Simulation summary

Q: What does PBEsol give for CaMgMo2O8 in P422 (remark: doubtful: the cell and its end members may not have kept one structure)?
A: The energy of mixing from CaMoO4 and MgMoO4 in the P4/nbm structure is 16.95 meV/atom.

Task: estimate the optPBE-vdW result for a freestanding sheet of VSCl in C2/m (2-layer).
Answer: electron affinity 5.21 eV

Q: What does PBEsol give for a gold atom occupying a zinc lattice site in Zr3RuZn2 in P-3m1 (1 of 12 replaced)?
A: The substitution energy is -0.40 eV.

Task: estimate the HSE06 result for Y3Si2 in P4/mbm.
Answer: density of states within about 0.4 eV of the Fermi level 0.631 states/eV per atom

Q: What does r²SCAN give for Zn2Cr3O8(100) in C2/m (14.2 Å thin film)?
A: The mean distance to the nearest neighbour is 1.859 Å, the distance between the film's outermost nuclei is 12.29 Å and the shortest distance between two atoms is 1.809 Å.

Q: What does PBEsol give for a hydrogen atom occupying an oxygen lattice site (2-fold site) in InSeO3F in P2_1/m (1 of 12 replaced)?
A: The calculated gap between filled and empty levels is 0.286 eV.

Q: What does PBEsol give for the (001) surface of Mg4YPt2 in P42/mnm (4.4 Å film)?
A: The calculated band gap is 0.00 eV.

Q: What does DD-r²SCANH give for CsB3H3 in Fm-3m?
A: The calculated widest gap near the Fermi level is 6.707 eV and the calculated gap between filled and empty levels is 6.707 eV.

Q: What does TPSS give for the neutral lithium interstitial in wurtzite AlAs (supercell of 48 atoms, under arsenic-rich conditions) (remark: doubtful: it includes the strain energy of another functional's geometry)?
A: The formation energy is 0.71 eV.

Task: estimate the PBEsol result for Zn16CS15 in P3m1 (remark: doubtful).
Answer: largest spin moment on one atom 0.054 μB

Q: What does HSE06 give for Au2Cu in I4/mmm?
A: The density of states within about 0.2 eV of the Fermi level is 0.252 states/eV per atom and the mean Fermi velocity is 12.55 10⁵ m/s.

Q: What does HSE06 give for Mn substituting for Sc (14-fold site) in Mg5Sc3 in Cmmm (1 in 12)?
A: The substitution energy is 0.48 eV.